DFT results

We ran PBEsol + Boltzmann transport with a constant mean free path on LaOsGe3 in I4mm (r2SCAN structure) (remark: the same calculation in r2SCAN missed its lab check) and found that its apparent carrier concentration from the magnitude of the mean Hall coefficient at 295 K is 9.83 ×10²² cm⁻³ and its μH(295 K) per nm of mean free path is 0.322 cm² V⁻¹ s⁻¹.

We ran r2SCAN on a Zn atom (bonded to 4 O; 2.64 Å from the defect) at interstitial H (charge +1; as a hydroxyl; nearest metals Ga at 2.2 Å, Zn at 2.4 Å, Zn at 2.5 Å, Zn at 2.6 Å and Ga at 2.7 Å) in non-crystalline Ga-Zn oxide of metal composition Ga:Zn = 1:1 (remark: such values missed their lab check; a learned potential made the glass) and found that its C_Q (e²qQ/h) of ⁶⁷Zn is -31.6 MHz and its asymmetry ηQ of the quadrupole coupling tensor is 0.35.

When As on Si's site next to interstitial C in diamond cubic Si in Fd-3m (charge 0, spin 1/2, about Cs symmetry, nucleus: Si with 4 Si at 2.35 to 2.36 Å, 5.38 Å from the atom with the most spin, mean of 2 alike) is calculated with PBEsol on HSE06 geometries (remark: sensitive to the k-mesh), the spin-up minus spin-down electron count in the atom's Voronoi cell is 0.010 electrons.

When bond scission in CH₃OH* to give CH₃* and OH* on a β-Mo₂N(001) slab terminated by Mo and N atoms is calculated with harmonic transition-state theory on RPBE//rev-vdW-DF2, the log10 of the rate constant of the forward reaction in s⁻¹ at 200 °C is -0.8, the log10 of the rate constant of the forward reaction in s⁻¹ at 300 °C is 1.6, the log10 of the rate constant of the forward reaction in s⁻¹ at 400 °C is 3.3, the base-10 logarithm of the per-site reverse rate constant in s⁻¹ at 300 °C and unit coverages is -5.5 and the log10 of the reaction probability per incident gas molecule at 300 °C is -12.2.